{"compound": "Sn₂NbTaY₂", "space_group": "P4̄m2", "method": "DFT-HSE06", "density of states within about 0.2 eV of the Fermi level [states/eV per atom]": 0.817}
{"compound": "Mg4CdHgS6", "space_group": "P1", "method": "MACE-MPA-0 (machine-learned potential)", "lowest optical phonon at the zone centre (negative if imaginary) [cm⁻¹]": 41.01}
{"compound": "B₅P₂Bi₂Sb", "space_group": "R3m", "system": "(112̄0) plane strained biaxially by -3.6%", "method": "vdW-DF2", "theoretical band gap [eV]": 0.0}
{"compound": "Al₂PAs", "space_group": "Pmn2₁", "system": "+2.4% axial strain in the [010] direction", "method": "DD-r2SCANH", "theoretical smallest direct gap [eV]": 2.610}
{"compound": "Pt₂NbSe₆", "space_group": "C2/m", "method": "rSCAN", "density of states within about 0.2 eV of the Fermi level [states/eV per atom]": 0.503}
{"compound": "Ni₃Co₃FeMn", "space_group": "Cccm", "system": "(001) plane strained biaxially by -1%", "method": "DFT-r2SCAN", "magnetic moment [μB per atom]": 1.7}
{"compound": "AgGaO2", "space_group": "Pna21", "system": "+1.8% shear strain between [001] and [010]", "method": "PET-OMat-S (machine-learned potential)", "energy relative to the unstrained cell [meV/atom]": 0.301, "shear stress [GPa]": 0.345}
{"compound": "V2FePt5", "space_group": "P-4m2", "method": "MACE-MPA-0 (machine-learned potential)", "remark": "without LO-TO splitting", "highest zone-center phonon [cm⁻¹]": 188}
{"compound": "GaHgMn₄C₂", "space_group": "P6̄m2", "method": "DFT-r2SCAN", "theoretical band gap [eV]": 0.0}
{"compound": "BiCaSe₂Br", "space_group": "C2/m", "system": "(001) plane strained biaxially by -1.5%", "method": "DFT-r2SCAN", "hole mass (harmonic mean over directions) [m_e]": 1.638, "energy relative to the unstrained cell [meV/atom]": 3.095, "mean in-plane stress, positive in tension [GPa]": -1.050}
{"compound": "Cr₈WTaHf₂", "space_group": "P4̄m2", "method": "DFT-HSE06", "volume [Å³ per atom]": 14}
{"compound": "Pd₆AuCu₃", "space_group": "C2", "method": "SevenNet-l3i5 (machine-learned potential)", "lowest optical phonon at the zone centre (negative if imaginary) [cm⁻¹]": 49.47}